Computed values

Compound  Symmetry  Method  Remark  Result
AlB4N3P2  R3m  PBEsol  -  arithmetic mean of the Voigt and Reuss shear moduli 145.3 GPa; VRH-averaged elastic modulus E 356.5 GPa; stiffness matrix element C11 390.4 GPa; stiffness matrix element C12 153.4 GPa; stiffness matrix element C13 78.09 GPa; stiffness matrix element C33 563.5 GPa
Cd₂SPo  I4̄2d  PET-MAD-S 1.6 (machine-learned potential)  -  arithmetic mean of the Voigt and Reuss shear moduli 13.48 GPa; VRH-averaged elastic modulus E 36.81 GPa; stiffness matrix element C11 56.50 GPa; stiffness matrix element C12 39.96 GPa; stiffness matrix element C13 40.43 GPa; stiffness matrix element C33 55.12 GPa
In4P3Sb  P-43m  PBEsol  -  arithmetic mean of the Voigt and Reuss shear moduli 27.10 GPa; VRH-averaged elastic modulus E 70.40 GPa; stiffness matrix element C11 82.61 GPa; stiffness matrix element C12 46.18 GPa; stiffness matrix element C44 35.37 GPa; Poisson's ratio from the Hill-averaged bulk and shear moduli 0.299
Ca₄LaY₃Zn₄  Cm  SevenNet-0 (machine-learned potential)  -  arithmetic mean of the Voigt and Reuss shear moduli 13.59 GPa; VRH-averaged elastic modulus E 36.34 GPa; frequency of the highest optical mode at Γ in the computed cell 154.0 cm^-1; CaLaZn–CaYZn mixing energy (I4mm endmembers as reference) 3.170 meV/atom; Poisson's ratio from the Hill-averaged bulk and shear moduli 0.337; vL (polycrystal) 3.720 km/s
TaVW₂  Imm2  MACE-MPA-0 (machine-learned potential)  -  arithmetic mean of the Voigt and Reuss shear moduli 101.8 GPa; VRH-averaged elastic modulus E 273.3 GPa; Poisson's ratio from the Hill-averaged bulk and shear moduli 0.343; vL (polycrystal) 5.231 km/s; polycrystalline shear wave velocity 2.560 km/s; θD from elastic constants 339.5 K
Cu4Zn2SiGeS8  Pm  SevenNet-l3i5 (machine-learned potential)  -  arithmetic mean of the Voigt and Reuss shear moduli 28.10 GPa; VRH-averaged elastic modulus E 74.54 GPa; Poisson's ratio from the Hill-averaged bulk and shear moduli 0.326; vL (polycrystal) 5.144 km/s; polycrystalline shear wave velocity 2.612 km/s; θD from elastic constants 328.4 K
RbPbSbBr₄Cl₂  C2  PET-MAD-S 1.6 (machine-learned potential)  -  arithmetic mean of the Voigt and Reuss shear moduli 3.20 GPa; VRH-averaged elastic modulus E 8.80 GPa; frequency of the highest optical mode at Γ in the computed cell 210.2 cm^-1; RbPbSbCl₆–RbPbSbBr₆ mixing energy (P312 endmembers as reference) -1.159 meV/atom; Poisson's ratio from the Hill-averaged bulk and shear moduli 0.374; vL (polycrystal) 2.052 km/s
ordered AlW₀.₅Mo₀.₅  Fm3̄m  EAM (force field)  doubtful: the cell is unstable against strain in DFT  arithmetic mean of the Voigt and Reuss shear moduli 55.46 GPa; VRH-averaged elastic modulus E 150.4 GPa; stiffness matrix element C11 229.9 GPa; stiffness matrix element C12 147.0 GPa; stiffness matrix element C44 67.40 GPa; Poisson's ratio from the Hill-averaged bulk and shear moduli 0.356
CaAgAsO₄  I4̄  MACE-MPA-0 (machine-learned potential)  -  arithmetic mean of the Voigt and Reuss shear moduli 9.28 GPa; VRH-averaged elastic modulus E 26.06 GPa; stiffness matrix element C11 63.46 GPa; stiffness matrix element C12 41.32 GPa; stiffness matrix element C13 40.46 GPa; stiffness matrix element C33 46.36 GPa
ordered HfSb₀.₇₅As₀.₂₅Bi  I4mm  PET-OMat-S (machine-learned potential)  -  arithmetic mean of the Voigt and Reuss shear moduli 28.32 GPa; VRH-averaged elastic modulus E 76.23 GPa; frequency of the highest optical mode at Γ in the computed cell 169.6 cm^-1; HfAsBi–HfSbBi mixing energy (P4/nmm endmembers as reference) 18.45 meV/atom; Poisson's ratio from the Hill-averaged bulk and shear moduli 0.346; vL (polycrystal) 3.361 km/s
Cu₃Ag₃Al₂  P6̄2m  EAM (force field)  -  arithmetic mean of the Voigt and Reuss shear moduli 17.71 GPa; VRH-averaged elastic modulus E 49.97 GPa; stiffness matrix element C11 109.2 GPa; stiffness matrix element C12 90.63 GPa; stiffness matrix element C13 69.48 GPa; stiffness matrix element C33 172.1 GPa
Cu2CdGeSe2Te2  Fmm2  PET-MAD-S 1.6 (machine-learned potential)  -  arithmetic mean of the Voigt and Reuss shear moduli 20.38 GPa; VRH-averaged elastic modulus E 54.32 GPa; Poisson's ratio from the Hill-averaged bulk and shear moduli 0.333; vL (polycrystal) 3.736 km/s; polycrystalline shear wave velocity 1.871 km/s; θD from elastic constants 211.3 K
ordered NaMgP₀.₅Sb₀.₅  P4mm  PET-MAD-S 1.6 (machine-learned potential)  -  arithmetic mean of the Voigt and Reuss shear moduli 13.58 GPa; VRH-averaged elastic modulus E 34.45 GPa; stiffness matrix element C11 76.99 GPa; stiffness matrix element C12 2.40 GPa; stiffness matrix element C13 8.50 GPa; stiffness matrix element C33 38.60 GPa
Ga₄BAs₅  I4̄  GFN1-xTB (tight binding)  -  arithmetic mean of the Voigt and Reuss shear moduli 37.94 GPa; VRH-averaged elastic modulus E 96.04 GPa; stiffness matrix element C11 111.5 GPa; stiffness matrix element C12 41.59 GPa; stiffness matrix element C13 50.46 GPa; stiffness matrix element C33 106.7 GPa
ordered K₀.₅Na₀.₅MgBi  P4mm  PBEsol  -  arithmetic mean of the Voigt and Reuss shear moduli 12.17 GPa; VRH-averaged elastic modulus E 30.92 GPa; stiffness matrix element C11 53.25 GPa; stiffness matrix element C12 7.58 GPa; stiffness matrix element C13 13.36 GPa
ordered Cd₀.₅Hg₀.₂₅Zn₀.₂₅Te  P4̄m2  PET-MAD-S 1.6 (machine-learned potential)  -  arithmetic mean of the Voigt and Reuss shear moduli 15.27 GPa; VRH-averaged elastic modulus E 40.69 GPa; stiffness matrix element C11 64.48 GPa; stiffness matrix element C12 21.65 GPa; stiffness matrix element C13 34.50 GPa; stiffness matrix element C33 54.42 GPa
CsBa2TaO5  Immm  MACE-MPA-0 (machine-learned potential)  -  arithmetic mean of the Voigt and Reuss shear moduli 36.32 GPa; VRH-averaged elastic modulus E 93.24 GPa; Poisson's ratio from the Hill-averaged bulk and shear moduli 0.284; vL (polycrystal) 4.310 km/s; polycrystalline shear wave velocity 2.369 km/s; θD from elastic constants 294.3 K
LaLuCo₂Si₂  Imma  PET-OMat-S (machine-learned potential)  doubtful: it relaxed to a cell whose proportions differ from the given one's by over 8%  arithmetic mean of the Voigt and Reuss shear moduli 44.35 GPa; VRH-averaged elastic modulus E 110.2 GPa; frequency of the highest optical mode at Γ in the computed cell 360.1 cm^-1; LaCoSi–LuCoSi mixing energy (P4/nmm endmembers as reference) 30.63 meV/atom; Poisson's ratio from the Hill-averaged bulk and shear moduli 0.242; vL (polycrystal) 4.187 km/s
CdIn₂GeSbAs₃  Cm  r2SCAN  -  arithmetic mean of the Voigt and Reuss shear moduli 27.16 GPa; VRH-averaged elastic modulus E 69.88 GPa; frequency of the highest optical mode at Γ in the computed cell 249.3 cm^-1; CdIn₂GeAs₄–CdIn₂GeSb₄ mixing energy (I4̄2m endmembers as reference) 13.52 meV/atom; Poisson's ratio from the Hill-averaged bulk and shear moduli 0.286; vL (polycrystal) 4.040 km/s
Sc₃CoAl₃Si₂  P6̄2m  MACE-MPA-0 (machine-learned potential)  -  arithmetic mean of the Voigt and Reuss shear moduli 75.18 GPa; VRH-averaged elastic modulus E 183.9 GPa; stiffness matrix element C11 189.5 GPa; stiffness matrix element C12 58.82 GPa; stiffness matrix element C13 74.86 GPa; stiffness matrix element C33 201.8 GPa
MgCd₂ZnSO₃  Pm  MACE-MPA-0 (machine-learned potential)  -  arithmetic mean of the Voigt and Reuss shear moduli 25.33 GPa; VRH-averaged elastic modulus E 69.02 GPa; frequency of the highest optical mode at Γ in the computed cell 475.8 cm^-1; MgCd₂ZnO₄–MgCd₂ZnS₄ mixing energy (Pm endmembers as reference) -3.961 meV/atom; Poisson's ratio from the Hill-averaged bulk and shear moduli 0.362; vL (polycrystal) 4.832 km/s
MgLa₂GeO₆  C2/m  MACE-MPA-0 (machine-learned potential)  -  arithmetic mean of the Voigt and Reuss shear moduli 66.15 GPa; VRH-averaged elastic modulus E 172.9 GPa; Poisson's ratio from the Hill-averaged bulk and shear moduli 0.307; vL (polycrystal) 6.058 km/s; polycrystalline shear wave velocity 3.195 km/s; θD from elastic constants 463.7 K
YTeH  P-6m2  SevenNet-0+D3(BJ) (machine-learned potential)  -  arithmetic mean of the Voigt and Reuss shear moduli 46.38 GPa; VRH-averaged elastic modulus E 114.0 GPa; stiffness matrix element C11 122.8 GPa; stiffness matrix element C12 31.92 GPa; stiffness matrix element C13 43.93 GPa; stiffness matrix element C33 150.6 GPa
Ga₂AlAsSb₂  I4̄m2  PET-OMat-S (machine-learned potential)  -  arithmetic mean of the Voigt and Reuss shear moduli 14.94 GPa; VRH-averaged elastic modulus E 41.18 GPa; stiffness matrix element C11 68.18 GPa; stiffness matrix element C12 52.16 GPa; stiffness matrix element C13 43.49 GPa; stiffness matrix element C33 95.83 GPa